First-principles data

| Formula | Space group | Functional | Magnetic moment per atom [μ_B/atom] |
|---|---|---|---|
| Ba2NiVS6 | P-3m1 | DFT-PBEsol | 0.00 |
| tetragonal NaPbBi₂ | P4/mmm, no. 123 | r2SCAN+rVV10 | 0.00 |
| tetragonal Ac₂O₂Te | I4/mmm, no. 139 | DFT-r2SCAN | 0.00 |
| orthorhombic K₂In₂Al₃F₁₃ | Cmmm, no. 65 | r2SCAN+rVV10 | 0.00 |
| triclinic Ca₂MgSi₃N₆ | P1, no. 1 | DFT-PBE | 0.00 |
| AcPt3 | Pm-3m | DFT-PBEsol | 0.00 |
| BaZnGaSn2 | I4mm | DFT-r2SCAN | 0.00 |
| rhombohedral Li₂AgGe | R3̄m, no. 166 | r2SCAN+rVV10 | 0.00 |
| tetragonal NaAu₄In₄ | I422, no. 97 | DFT-r2SCAN | 0.00 |
| ZnGa2ZrN4 | R3m | r2SCAN+rVV10 | 0.00 |
| WMo2Te6 | P-6m2 | r2SCAN+D4 | 0.00 |
| monoclinic SbOCl | P2₁/m, no. 11 | r2SCAN+D4 | 0.00 |
| monoclinic Li₂HfSe₃ | C2/m, no. 12 | DFT-r2SCAN | 0.00 |
| RbHfSe2 | R-3m | r2SCAN+rVV10 | 0.00 |
| rhombohedral Nb₂Ga₂C | R3̄m, no. 166 | DFT-r2SCAN | 0.00 |
| orthorhombic SrPd₂Ag₃ | Imm2, no. 44 | DFT-r2SCAN | 0.00 |
| AgCl | F-43m | r2SCAN+rVV10 | 0.00 |
| rhombohedral Rb₄MgP₂ | R3̄m, no. 166 | r2SCAN+rVV10 | 0.00 |
| rhombohedral GaAlO₃ | R3̄, no. 148 | DFT-HSE06 | 0.00 |
| monoclinic LaAuAs₂ | P2₁/m, no. 11 | DFT-r2SCAN | 0.00 |
| orthorhombic Ag₅Te₂Br | Pnma, no. 62 | DFT-r2SCAN | 0.00 |
| Ir2GeSi | Pmn21 | DFT-PBEsol | 0.00 |
| La4OsBr4 | C2/c | DFT-r2SCAN | 0.00 |
| rhombohedral La₃MgON₃ | R3m, no. 160 | DFT-r2SCAN | 0.00 |